| compound | space group | system | theory | remark | result |
|---|---|---|---|---|---|
| GeSnC | I41md | - | HSE12 | - | DOS within ~0.2 eV of EF 0.177 states/eV per atom |
| C4H9PO4Se | Pc | at a pressure of 4 GPa | G0W0+BSE | - | lowest direct exciton binding energy 1.981 eV; first bright exciton energy EX 6.039 eV; RI at 589 nm (incl. excitons) 1.798 |
| Hf5ZrAlAs2 | Amm2 | - | PET-MAD-S 1.6 (machine-learned potential) | - | volume 19.6 A^3/atom |
| MgAl2TiO6 | P-3m1 | on the lattice of MgAl2ZrO6 | HSEsol | - | calculated min. direct gap 1.396 eV |
| Ge2Cd2STe3 | P4/mmm | - | LDA | - | DOS within ~0.2 eV of EF 0.257 states/eV per atom |
| Hg3ZnSe2Te2 | R3m | - | r2SCAN | - | volume 30.8 A^3/atom |
| Na4SnP2 | R-3m | - | PBEsol | - | volume 25.9 A^3/atom |
| Al3BiTe2 | I4/mmm | - | MACE-MPA-0 (machine-learned potential) | - | bulk modulus K 44 GPa |
| HgPbMn2Te4 | C2/m | keeping the HgPbZn2Te4 lattice | HSE06 | - | net spin moment 1.22 μ_B/atom |
| Ti2FeCu9 | P4/mmm | - | EAM (force field) | - | GH 18.80 GPa; isotropic Young's modulus in the Voigt–Reuss–Hill (VRH) scheme 50.97 GPa; elastic constant C11 86.29 GPa; elastic constant C12 59.92 GPa; elastic constant C13 85.46 GPa; elastic constant C33 101.9 GPa |
| Nb4Fe4Ru4Al3Ga | P-43m | - | HSE06 | - | calculated min. direct gap 0.824 eV |
| MnFe3 | Pmma | [100] axis strained by +4.5%, remaining dimensions unchanged | PBEsol | - | avg. NN distance rNN 2.405 angstrom; distance from manganese to the closest atom in its first coordination shell 2.389 angstrom; maximum first-shell Mn–neighbour separation r_max 2.847 angstrom |
| Fe4CoPdNi2 | I4/mmm | - | PBEsol | - | a-axis length 3.580 angstrom; lattice parameter c 14.25 angstrom; density 9.203 g/cm³; avg. NN distance rNN 2.492 angstrom |
| Sc4PdPt2Ga | R-3m | uniaxially strained by -0.75% along [0001] | HSE06 | - | volume 18.0 A^3/atom |
| TiCu2Al | P4/mmm | - | r2SCAN | - | bulk modulus K 140 GPa |
| Ba2MnS3 | Pnma | keeping the Ba2ZnS3 lattice | HSE06 | - | calculated energy gap 2.20 eV |
| AgCu | P4/mmm | - | PBEsol | doubtful | mean magnitude of the group velocity on the Fermi surface 11.65 10⁵ m/s |
| Ga6AlAs6Sb | R3m | +1.5% biaxial strain in the (11-20) plane | BEEF-vdW | - | calculated energy gap 0.00 eV |
| HNiOCl | Cm | parallel spins | PBEsol+SOC | - | net spin moment 0.50 μ_B/atom |
| VSn3S7Te | P3m1 | - | PBEsol+DMFT | - | long-time d-shell moment in the paramagnet (maximum over sites) 1.410 μB; max. d-shell μ_inst 2.087 μB; m*/m_band 2.393 |
| Rh2Au | P-3m1 | - | AM05 | - | DOS within ~0.2 eV of EF 1.366 states/eV per atom; mean magnitude of the group velocity on the Fermi surface 3.440 10⁵ m/s |
| Ti2MoS4Se2 | P3m1 | - | rev-vdW-DF2 | - | volume 20.0 A^3/atom |
| NaTi2PbO6 | C2/c | - | r2SCAN | - | volume 15.0 A^3/atom |
| Ag5Al6 | Immm | at a pressure of 1.5 GPa | r2SCAN | - | DOS within ~0.4 eV of EF 0.287 states/eV per atom |